First-principles data

We ran rev-vdW-DF2//r2SCAN+rVV10 on the ligand transfer F* + BCl3 → Cl* + BFCl2, which hands Cl to a top Al atom (originally bonded to 5 F) on α-AlF₃ (112̄0) surface (1.39 nm^2 surface supercell) (remark: r2SCAN+rVV10 missed its lab check on barriers; a lower path may exist) and found that its intrinsic activation energy (relative to the adsorbed reactant) is 0.33 eV, its energy of the transition state relative to the isolated reactants is -0.71 eV, its transition-state energy relative to the adsorbed products is 0.04 eV and its max_(i<j) (Ej − Ei) along the reaction path, including desorption is 0.76 eV.
We ran rev-vdW-DF2//r2SCAN+rVV10 on the reaction SnH3* → SnH2* + H* (decomposition of an adsorbed fragment; the group's H moves to a surface Si atom that is three or more bonds from its site, and its Sn atom bonds to a surface Si atom that is two bonds from its site) at the two atoms of one dimer (Si-SnH3 and Si-H) on otherwise clean Si(001)-2×1 (2.36 nm² cell) (remark: r2SCAN+rVV10 missed its lab check on barriers; a state with two lone dangling bonds may have a lower, spin-polarized form) and found that its activation energy barrier (Ea) is 0.13 eV and its energy barrier of the reverse step is 0.98 eV.
We ran HSE06-D3(BJ)//r2SCAN+rVV10 on the reaction H2O(g) + C2H5* → OH* + C2H6(g) (exchange with a surface group; the molecule's H atom bonds to the surface group's C atom, and the rest of the molecule stays on the surface) at a surface Al atom on otherwise H-covered AlN(0001) (H on three top atoms in four, a neighbouring Al bears H, 1.00 nm² cell) (remark: not checked against measurements; the surface rearranged as it relaxed) and found that its Ea (from the adsorbed state) is 1.12 eV, its ΔE‡ relative to separated reactants is -0.96 eV and its reverse energy barrier from the product state before desorption is 1.23 eV.
We ran rev-vdW-DF2//r2SCAN+rVV10 on the etch step (*O)3Si(OH) + HF(g) + NH3(g) → (*O)2SiF(OH) + *OH + NH3(g) (HF breaking the Si-O back bond, with NH3 as the proton's relay) on amorphous SiO₂ terminated by -OSi(CH₃)₃ at 2.1 nm⁻² and -OH at 2.1 nm⁻² (initial d(Si-O) = 1.60, 1.61, 1.62, 1.65 Å at the reacting Si, 1.61 Å bond broken, cell area 1.45 nm²) (remark: r2SCAN+rVV10 missed its lab check on barriers; a lower path may exist; a proton is already shared or passed in the adsorbed state; one patch of a glass that a learned potential made; one site of one small amorphous model) and found that its energy barrier from the adsorbed reactants to the transition state is 1.64 eV.
When the etch step (*Ge)GeF3 + HF(g) + H2O(g) → *GeH + GeF4(g) + H2O(g) (HF breaking the last Ge-Ge back bond, with H2O as the proton's relay; once the site has reacted with 2 HF) on Ge(111) with a monolayer of H (one on each outermost Ge atom) (supercell cross-section 1.25 nm²) is calculated with RPBE//r2SCAN+rVV10 (remark: r2SCAN+rVV10 missed its lab check on barriers; a barrierless path may exist; a lower path may exist; other bonds change too), the energy barrier from the adsorbed reactants to the transition state is 2.32 eV and the E(TS) − E(separated reactants) is 1.99 eV.
We ran rev-vdW-DF2//r2SCAN+rVV10 on the reaction AsH2C(CH3)3(g) → AsHC(CH3)3* + H* (dissociative adsorption; AsHC(CH3)3 goes to the Ga atom and H to the Sb atom) at two bonded surface atoms (bare Ga and bare Sb) on clean (110) surface of GaSb (periodic surface cell, 1.58 nm²) (remark: r2SCAN+rVV10 missed its lab check on barriers) and found that its activation barrier from the adsorbed state is 1.20 eV, its apparent activation energy (TS relative to the separated reactants) is 0.43 eV and its energy barrier of the reverse step is 0.94 eV.
We ran HSE06-D3(BJ)//r2SCAN+rVV10 on the etch step NF3(g) → F (on 1 Al) + NF2 (on 1 O), with the surface's O-Al and O-Al formed (NF3 breaking its N-F bond) on unmodified α-Al₂O₃(0001) surface (1.37 nm^2 surface supercell) (remark: not checked against measurements; a lower path may exist) and found that its intrinsic activation energy (relative to the adsorbed reactant) is 0.45 eV, its energy of the transition state relative to the isolated reactants is -0.11 eV, its Eb,rev is 1.74 eV and its maximum energy climb along the reaction path, from any state to a later one is 0.45 eV.
When the reaction NH2(g) + H* → NH3(g) (abstraction by a radical) at a surface C atom on H-covered diamond(111) (0.88 nm² cell) is calculated with HSE06-D3(BJ)//r2SCAN+rVV10 with a ωB97M-V cluster correction (remark: r2SCAN+rVV10 missed its lab check on barriers), the activation barrier from the adsorbed state is 0.33 eV, the apparent activation energy (TS relative to the separated reactants) is 0.21 eV, the energy barrier of the reverse surface reaction, from adsorbed products is 0.75 eV and the ΔE‡_overall, largest rise from any state to a subsequent one, desorption step included is 0.33 eV.